Computed values

With DFT (r2SCAN), we obtain for tetragonal FePt4Zn (space group P4/mmm) a volume of 14 Å^3/atom.
Calculations on Bi4Te4SeS (space group P2/m) (-1.5% uniaxial strain along [010]) with optB88-vdW yield a calculated bandgap of 0.4 eV.
Calculations on UNiP2 (space group P4/nmm) (+1% biaxial strain in the (001) plane) with DFT (LDA) yield a D(E) averaged from about 0.2 eV below to about 0.2 eV above EF of 1.348 states/eV per atom, a spin polarization ratio near the Fermi energy of 61.82 % and a maximum atom-resolved spin moment of 0.880 μB.
With DFT (r2SCAN), we obtain for monoclinic Y4Hf3Si3O18 (space group Cm) (at the lattice parameters of Y4Hf3Ti3O18) a calculated bandgap of 4.1 eV.
Calculations on tetragonal HfMn2Hg3 (space group P4/mmm) with AM05 yield a D(E) averaged from about 0.4 eV below to about 0.4 eV above EF of 0.708 states/eV per atom and a maximum atom-resolved spin moment of 3.631 μB.
With DFT (LDA), we obtain for rhombohedral Ti3Ag3Pt2 (space group R-3m) (remark: doubtful: it includes the strain energy of another functional's geometry) an E_f of -0.2 eV atom⁻¹.
Calculations on monoclinic TiZn2Al5 (space group C2/m) (-2% biaxial strain parallel to (010)) with MACE-MPA-0 (machine-learned potential) (remark: doubtful) yield a volume of 15 Å^3/atom.
With DFT-PBEsol, we obtain for orthorhombic InAlPAs (space group Pmm2) (under an applied pressure of 1.5 GPa) a cell parameter a of 4.041 angstrom, a unit-cell parameter b of 4.067 angstrom, a lattice parameter c of 5.728 angstrom, a ρ of 4.369 g/cm³, a nearest-neighbor distance averaged over all atoms of 2.434 angstrom and a shortest center-to-vertex distance in the P coordination polyhedron of 2.383 angstrom.
Calculations on tetragonal YGe2 (space group I41/amd) (+2% biaxial strain parallel to (001)) with DFT-PBEsol yield a D(E) averaged from about 0.2 eV below to about 0.2 eV above EF of 0.328 states/eV per atom, a strain energy per atom of 7.586 meV atom⁻¹ and a mean in-plane normal stress in the tension-positive convention of 2.761 GPa.
With DFT (r2SCAN), we obtain for ZrNbN (space group P4/nmm) a calculated bandgap of 0.0 eV.
With DFT-PBEsol, we obtain for tetragonal WPdNi2Ge2 (space group P4mm) a second-order elastic constant C33 of 327.0 GPa, a second-order elastic constant C44 of 52.06 GPa, a Poisson's ratio (Voigt–Reuss–Hill average) of 0.369, a longitudinal sound speed in the polycrystalline material of 5.020 km/s, a transverse wave speed cT in a polycrystalline solid of 2.284 km/s and a ΘD (elastic) of 322.8 K.
With DFT (LDA), we obtain for YNi3B2 (space group P6/mmm) (on the lattice of YRh3B2) a D(E) averaged from about 0.2 eV below to about 0.2 eV above EF of 0.716 states/eV per atom and a maximum atom-resolved spin moment of 0.000 μB.
With PBEsol+D3, we obtain for Hg3CdS2Se2 (space group Cmm2) (on the lattice of Hg3ZnS2Se2) a calculated bandgap of 0.0 eV.
With DFT-PBEsol, we obtain for orthorhombic BaPbHf2O6 (space group Pmm2) (+4.5% shear deformation between [001] and [010]) (remark: without LO-TO splitting) a highest-frequency Γ mode without LO–TO splitting of 742 cm⁻¹.
Calculations on SrNbNO2 (space group P4/mmm) with hybrid DFT (HSE06) yield a volume of 13 Å^3/atom.
With DFT-PBEsol, we obtain for cubic Sr2NH (space group Fd-3m) (at the lattice parameters of Sr2NF) an average electron effective mass of 0.61 m₀.
Calculations on trigonal Ti9Cd3CN2 (space group P-3m1) with DFT (r2SCAN) yield a D(E) averaged from about 0.4 eV below to about 0.4 eV above EF of 0.713 states/eV per atom.
Calculations on tetragonal Be12V (space group I4/mmm) with DFT-PBEsol yield a total magnetic moment per atom of 0.0 μ_B/atom.
Calculations on Pd3Hf (space group Pm-3m) with DFT-PBEsol yield a second-order elastic constant C44 of 114.3 GPa, a Poisson's ratio (Voigt–Reuss–Hill average) of 0.296, a longitudinal sound speed in the polycrystalline material of 5.014 km/s, a transverse wave speed cT in a polycrystalline solid of 2.701 km/s and a ΘD (elastic) of 360.8 K.
With WC, we obtain for monoclinic TaAs2 (space group C2/m) (-1% biaxial strain parallel to (001)) a calculated bandgap of 0.0 eV.
Calculations on trigonal Pt2Ni3Sn4 (space group P3m1) with hybrid DFT (HSE06) yield an E_f of -0.4 eV atom⁻¹.
With DFT-PBEsol, we obtain for tetragonal MgCdSc3Ag (space group I4/mmm) a volume of 21 Å^3/atom.
Calculations on orthorhombic La2FeGe4 (space group Amm2) with DFT-PBEsol yield a volume of 21 Å^3/atom.
With PET-OMat-S (machine-learned potential), we obtain for tetragonal SiPb (space group I-4m2) an E_f of 0.6 eV atom⁻¹.